Computed values

Within HSE06, CdHg2ZnTe4 (R3m) is found to have a formation energy of -0.43 eV per atom.
CdHg₂Zn₂S₅ (I4̄m2, #119) was studied in MACE-MPA-0 (machine-learned potential), where its formation energy equals -0.49 eV per atom.
Within MS0, AgHg2TlTe4 (I-42m) is found to have a formation energy of -0.21 eV per atom.
Ca₃Ga₃Si₂TaO₁₄ (P321, #150) was studied in r2SCAN, where its formation energy equals -2.91 eV per atom.